Computed values

r2SCAN ΔSCF on r2SCAN+rVV10 geometries predicts that a C atom (in C10H24N3W; bonded to N and 3 C; C-N 1.50 Å, C-C 1.53 to 1.54 Å) of the adsorbed product of the step O-H* + W(NtBu)2(NMe2)2 → O-W(NtBu)2(NMe2)* + HNMe2 on hydroxylated monoclinic HfO₂(-111) surface (2.3 terminal OH/nm², 2.3 bridging OH/nm²) (surface coverage 0.76 nm⁻²) (remark: its lab check passed, but had no case like this; the product may have lower forms) has a core-level C 1s binding energy (from the vacuum level of the adsorbate-free surface, calibrated to one measured line) of 290.58 eV.